Computed values

transition-state theory on rev-vdW-DF2//r²SCAN+rVV10 (no better than guessing on published processes) run on bare Ru(0001) surface relative to amorphous SiO2 with 4.1 OH nm⁻², initial uptake of tricarbonyl(2,3-dimethylbutadiene)ruthenium after the inhibitor acetic acid (100 Pa; a layer with a one-molecule gap in each cell wherever it stays), precursor at 10 Pa (remark: this method missed its lab check on sticking probabilities; first steps on ideal surfaces, not a film's selectivity; one patch of a glass that a learned potential made; the limits are for a further step that takes 1 s or no time; the slab has a lower form; this approach missed its lab check on selectivity; uptake on Ru(0001) is rough; uptake on SiO2 may be too high) finished: lower bound on the base-10 logarithm of the uptake rate on Ru(0001) relative to SiO2 at 150 °C = -14.5, orders of magnitude by which uptake on Ru(0001) is faster than on SiO2 at 150 °C, upper limit = -12.7